Computed values

| Compound | Symmetry | System | Method | Remark | Result |
|---|---|---|---|---|---|
| MoSi$_{2}$ | I4/mmm | Sn$_\text{Mo}$, chemical potentials bounded by the elemental phases or spontaneous vacancy formation, competing compounds not considered | optB86b-vdW on r2SCAN geometries | not checked against measurements; may not be converged with the cell's size | solution energy (Mo-rich, Sn from bulk Sn) 5.87 eV; solution energy (Si-rich, Sn from bulk Sn) 4.49 eV |
| P at the Rh(111)/3C-SiC(111) coincidence interface with Si-terminated SiC | - | solute replacing Rh, d = 1.0 Å from the interface plane, solute density 1/0.75 nm⁻², coincidence cell 4:3, twist 30°, ε(SiC) = 0.7%, 0.7% | r²SCAN | not checked against measurements; an idealized interface, with no sites tried inside the SiC | segregation energy from a substitutional site in bulk Rh (negative if bound) -0.68 eV |
| gas-phase reaction Al(N(CH3)2)F2 → Al(CH3N)F2 + CH3 | - | - | ωB97M-V//PBE0-D3(BJ) | not checked against measurements | reaction enthalpy at 298 K 373.5 kJ/mol |
| bixbyite In$_{2}$O$_{3}$ | Ia$\bar{3}$ | N$_\text{O}$–F$_\text{O}$ complex, charge +1, spin 1/2, about C1 symmetry, nucleus: O with 4 In at 2.11 to 2.26 Å, 2.91 Å from the atom with the most spin | HSE | - | principal ¹⁷O hyperfine value (smallest in size) -0.35 MHz; principal ¹⁷O hyperfine value (middle in size) -1.00 MHz; principal ¹⁷O hyperfine value (largest in size) -21.9 MHz; core-polarization part of the isotropic ¹⁷O hyperfine coupling 5.63 MHz |